First-principles data

Q: What does PBE+D3(BJ) give for ordered WS1.25Se0.75 in P3m1, no. 156?
A: The ρ is 8.568 g cm⁻³, the average distance from each atom to its closest neighbor is 2.451 angstrom, the lattice parameter along the a axis is 3.199 angstrom, the unit-cell edge length c is 24.77 angstrom and the average nearest-neighbor distance at the 6-coordinate W site is 2.456 angstrom.

Task: estimate the SevenNet-l3i5 (machine-learned potential) result for Pd2NiGe2Si in P-4m2, no. 115 ((001) plane strained biaxially by -3.6%) (remark: doubtful: it relaxed to a cell whose proportions differ from the given one's by over 8%).
Answer: strain energy 10.41 meV atom⁻¹ and average in-plane stress (tensile positive) -2.674 GPa

Q: What does PBE give for the lead germanide Pb3Ge7 in Cm, no. 8 (cell parameters taken from Sn3Ge7)?
A: The average distance from each atom to its closest neighbor is 2.545 angstrom and the average nearest-neighbor distance at the 4-coordinate Pb site is 2.816 angstrom.

Task: estimate the PBEsol result for SrCaRu2O6 in I-42m (-1.6% biaxial strain in the (001) plane).
Answer: volume per atom 11 Å³/atom